First-principles data

We ran r²SCAN on Y on Hf's site in a stack of monoclinic HfO2(010) between TiN(001) electrodes (2.8 Å from the electrode's outer plane at interface 1, at a site bonded to 7 O, 9.4×10¹³ per cm²) (remark: one site in one model; only its sign was checked against measurements) and found that its shift of the electron barrier (positive if the effective work function rises) is 0.25 eV.
We ran r²SCAN on substitutional B complexed with H at an interstitial site (B_C–Hᵢ) in C (Fd3̄m) (charge 0, C1 but nearly Cs symmetry, atom: the defect's B, with 1 H and 4 C as neighbours) and found that its on-site force constant (stiffest axis, with all other atoms held) is 50.1 eV/Å², its on-site force constant (middle axis, with all other atoms held) is 48.5 eV/Å² and its on-site force constant (softest axis, with all other atoms held) is 22.3 eV/Å².
We ran r2SCAN on HSE06 geometries on a N dopant on an O site complexed with a Zn monovacancy (N_O–V_Zn) in ZnO (charge -2, spin 1/2, about Cs symmetry, nucleus: N with 3 Zn at 1.90 to 1.91 Å, part of the defect and with the most spin) and found that its quadrupole coupling eQVzz/h of ¹⁴N is 4.69 MHz and its net spin on the atom (in its Voronoi cell) is 0.880 electrons.
We ran r2SCAN + a Boltzmann size-effect model on LiCu₂Ge (Fm3̄m) (single-crystalline, (110) top surface, in-plane current with I ⟂ [11̄0], specularity parameter p = 0 at all surfaces) (remark: not checked against measurements; its bulk resistivity comes from a calculation that missed its lab check) and found that its square-wire resistivity at 295 K (5 nm wide) is 27.4 μΩ cm, its square-wire resistivity at 295 K (10 nm wide) is 17.4 μΩ cm and its square-wire resistivity at 295 K (20 nm wide) is 12.2 μΩ cm.
When a Sn dopant on a Ga site complexed with Zn on the Ga site (Sn_Ga–Zn_Ga) in InGaZnO₄ (P2/m) (Ga and Zn ordered in rows, charge 0, atom: Zn with 5 O at 1.97 to 2.38 Å, part of the defect) is calculated with PBEsol ΔSCF on r2SCAN geometries (remark: such values missed their lab check, which had only other elements), the core-level Zn 2p binding-energy shift (relative to the perfect crystal) is -0.05 eV.
We ran PBE0-D3(BJ)//ωB97X-D3(BJ) on gaseous RuH(CO)3 (name: tricarbonylhydridoruthenium) (remark: not checked against measurements) and found that its vertical ionization energy is 9.03 eV, its adiabatic ionization energy is 7.35 eV, its vertical electron affinity is 1.78 eV, its adiabatic electron affinity is 2.20 eV and its anion vertical detachment energy is 3.07 eV.
We ran rev-vdW-DF2 on the reaction Ru(tmm)* + O* → Ru(CH2C(CH)CH2)* + OH* on Ru(0001) (tmm: trimethylenemethane) (remark: this method puts whole depositions too far uphill) and found that its reaction energy (each species adsorbed separately) is 0.33 eV.
We ran HSE06 on Fe on B's site in cubic BAs (F-43m) (remark: this method missed its lab check on levels) and found that its emission width at 300 K (electron capture at charge 0) is 0.22 eV.
We ran ωB97M-V//r2SCAN+rVV10 with a CCSD(T) cluster correction on the etch step (*Si)3SiH + NH3(g) → (*Si)2SiH(NH2) + *SiH (NH3 breaking the Si-Si back bond) on Si(111), with one H on each top Si atom (1.15 nm² cell) (remark: not checked against measurements) and found that its adsorption energy before reaction (negative if bound) is -0.12 eV and its reaction energy (from the separated reactants to the product) is 0.66 eV.
We ran r²SCAN on an O atom (bonded to 4 In; 3.37 Å from the defect) at an O vacancy (charge +2; the missing O was bonded to 3 In; nearest metals In at 2.1 Å, In at 2.3 Å, In at 2.5 Å, In at 2.9 Å and In at 3.4 Å) in amorphous In-Ga-Zn-O (In:Ga:Zn = 10:1:1) (remark: not checked against measurements; a learned potential made the glass; without the cell's charged background, about 0.2 eV higher per unit of positive charge; with the core hole its sign may differ) and found that its initial-state O 1s binding-energy shift (relative to its element's mean in the defect-free film) is -0.13 eV and its initial-state O 1s binding-energy shift (relative to the same atom without the defect) is 0.09 eV.
We ran r2SCAN+rVV10 on the reaction MoOCl4 → MoOCl3* + Cl* at a full inhibitor layer of (dimethylamino)trimethylsilane (bound by SiMe3(NMe2) → SiC5H14N* + ½ H2; 2.0 per nm²) on clean tungsten (110) surface (in-plane cell area 1.48 nm²) (remark: not checked against measurements; other bonds change too; the inhibitors move aside, over an unknown barrier) and found that its reaction energy (from the separated reactants to the adsorbed products) is -4.85 eV.
We ran PBEsol on cubic Laves phase Al2La (Fd-3m) (r2SCAN structure) and found that its mean Fermi velocity is 4.31 ×10⁵ m/s.
We ran r2SCAN+rVV10 on Hf(NEtMe)4 adsorbed on amorphous HfO2 with 6.7 OH per nm² (coverage 0.42 per nm², intact) (remark: partly dissociated, with a bond stretched by over 18%; one small patch, and a learned potential made the glass; at best metastable, as a reacted form is lower in r2SCAN+rVV10) and found that its deformation energy of the surface is 1.39 eV, its deformation energy of the adsorbate is 2.63 eV, its interaction energy of the deformed adsorbate and surface is -5.97 eV and its nonlocal dispersion term of the adsorption energy is -1.12 eV.
When substitutional N complexed with O at an interstitial site (N_Ge–Oᵢ) in Ge (at the measured lattice, charge +1, atom: O with 2 Ge at 1.76 to 1.82 Å, part of the defect) is calculated with PBEsol ΔSCF on r2SCAN geometries (remark: such values missed their lab check; one k-point can split like atoms by about 0.3 eV; less sure, as charge may have moved towards the hole), the core-level O 1s binding-energy shift (relative to interstitial O at charge 0) is 0.42 eV.
We ran scalar-relativistic r2SCAN on an isolated system of one neutral potassium atom and one neutral yttrium atom (ΔE = E_pair − ΣE_atom, lowest electronic state identified) (remark: not checked against measurements) and found that its interaction energy (0.6 Å apart) is 786.3 eV, its interaction energy (0.7 Å apart) is 493.6 eV, its interaction energy (0.8 Å apart) is 319.7 eV, its interaction energy (0.9 Å apart) is 209.1 eV, its interaction energy (1 Å apart) is 138.6 eV and its interaction energy (1.1 Å apart) is 94.66 eV.
We ran CCSD(T)//ωB97X-D3(BJ) on the gas-phase dissociative ionization e⁻ + Pd(O2CH) → Pd⁺ + O2CH + 2 e⁻ (remark: not checked against measurements) and found that its thermochemical threshold energy at 0 K is 11.40 eV.